Calculated properties

crystal & space group & theory & remark & highest phonon wavenumber at q = 0 (without LO–TO splitting) [1/cm] \\
\hline
PbGe4S5 & I4/mmm & PET-MAD-S 1.6 (machine-learned potential) & without LO-TO splitting & 312 \\